Calculated properties

Formula & Space group & Case & Method & Remark & Result \\
\hline
Ti3VO8 & Immm & - & PBE & doubtful: it includes the strain energy of another functional's geometry & ΔEf -2.82 eV/atom \\
SnZnSSe & - & sheet & PBEsol & doubtful & CBM depth below vacuum 4.73 eV \\